Calculated properties

formula	system	theory	Hf–H internuclear separation for the new bond in the first-listed product [angstrom]	first-product Mayer bond order for the newly created Hf–H bond	Hf Hirshfeld charge (first product) [e]	length of the newly formed Si–O bond in the second product [angstrom]	Mayer bond order of the second product's new silicon–oxygen bond	Hirshfeld atomic charge of silicon at the reaction centre in the second product [e]
gas-phase reaction Hf(CH3O)3Cp + SiH(OSiH3)3 → HfH(CH3O)2Cp + Si(OCH3)(OSiH3)3	second reactant: a molecular model of a hydride; surface modeled: silica	ωB97X-D3(BJ)	1.86	0.96	0.62	1.62	1.24	0.60